First-principles data

Crystal  System  Method  Remark  Result
C on O's site near the interface of amorphous SiO₂ on amorphous InGaZnO₄ (model 2)  1.7 Å into the amorphous SiO2 from interface 1  r2SCAN  one site in one model; one charge is only metastable; the same calculation in HSE06 missed its lab check  trap energy E_T − E_V for the +1/0 transition, with respect to the a-InGaZnO₄ valence band 2.44 eV
defect complex V_O + 2 H near the heterointerface of an amorphous Al₂O₃ film on amorphous InGaZnO₄  6.4 Å into the amorphous InGaZnO4 from interface 1  TASK  one site in one model; the glass itself may hold the carrier; the passivant doesn't stay bonded at the defect; includes a wider rearrangement of the stack; its depth differs with its charge; the same calculation in HSE06 missed its lab check  trap energy E_T − E_V for the +4/+2 transition, with respect to the a-InGaZnO₄ valence band 1.78 eV
hydrogen interstitial near the heterointerface of an amorphous HfO₂ film on amorphous InGaZnO₄  1.0 Å into the amorphous InGaZnO4 from interface 1, bonded to 1 O at charge +1, bonded to 1 In + 1 Zn at charge -1  TASK  one site in one model; one charge is only metastable; the glass itself may hold the carrier; the same calculation in HSE06 missed its lab check  trap energy E_T − E_V for the +1/-1 transition, with respect to the a-InGaZnO₄ valence band 2.67 eV